DFT results

When an O vacancy (charge -1; spin moment 1 μB; 0.2 Å into the monoclinic HfO2 from the interface; nearest its centre are Si at 1.4 Å, O at 2.0 Å and Hf at 2.0 Å) in a stack of monoclinic HfO2(001)/amorphous SiO2 stack is calculated with PBEsol on HSE06 geometries (remark: atoms' shifts narrowly missed their lab check; one small model of the interface), the change in initial-state Hf 4f binding energy caused by the defect at one atom 3.6 Å from its centre is -0.24 eV and the change in initial-state Si 2p binding energy caused by the defect at one atom 3.6 Å from its centre is -0.27 eV.